Simulation summary

1. Bi1 Nd2 O2(01-11) slab in P-3m1, #164: r2SCAN+rVV10 surface formation energy 0.77 J m⁻²
2. PbSb2O6-type CaSb2O6 in P-31m, temperature: 300, carriers: electrons, doping: 19: AMSET in r2SCAN with spin-orbit coupling n-type carrier mobility at 300 K computed with AMSET 69 cm² V⁻¹ s⁻¹, n-type Seebeck coefficient S (10¹⁹ cm⁻³, 300 K, AMSET) -164 μV K⁻¹, AMSET-calculated power factor (PF) at 300 K, maximised over electron concentration 3.3 μW/(cm K²)
3. Ag1 Ge2 Te4 Y1 in R3m, #160: r2SCAN meta-GGA mass density 5.88 g/cm³, cohesion energy 3.51 eV atom⁻¹
4. Ir4 Lu1 Sc3 in Im-3m, #229: phonons alone in r2SCAN, at 300 K electronic mean free path ℓ at T = 300 K calculated with r²SCAN 88.3 nm
5. ordered CdSb0.25P0.75 in Pc, #7, temperature: 600, bands: hse06, carriers: holes, doping: 19: derived from AMSET without the carriers' screening of phonons (r2SCAN's bands fitted to HSE06's, with spin-orbit coupling), and from the phonons' Boltzmann equation (r2SCAN+rVV10) dimensionless figure of merit at 600 K, optimized over hole concentration, with the phonon thermal conductivity scaled from 300 K 1.08
6. Ga2 N4 Si1 Zn1 in I-42m, #121: r2SCAN+rVV10 average volume per atom 10.7 Å^3/atom
7. Ba4 Ga2 H2 Li2 P4 S2 Sr1(010) slab in Pc, #7: r2SCAN meta-GGA surface formation energy 0.58 J m⁻²
8. Fe16 Ga7 Ge1 Sc6 in Fm-3m, #225: r2SCAN meta-GGA total magnetic moment per atom 1.37 μ_B/atom
9. O8 Sb2 Te1(011) slab in P2_1/c, #14: r2SCAN meta-GGA surface formation energy 1.29 J m⁻²
10. ordered Mg0.25Cd0.5Zn0.25Sb(010) slab in Pc, #7: r2SCAN meta-GGA valence band maximum below the vacuum level 4.62 eV
11. F6 Th1 Zn1(10-14) slab in R-3m, #166: r2SCAN meta-GGA surface formation energy 0.34 J m⁻²
12. CaScAsF2 in P3m1: HSEsol theoretical band-gap energy 2.12 eV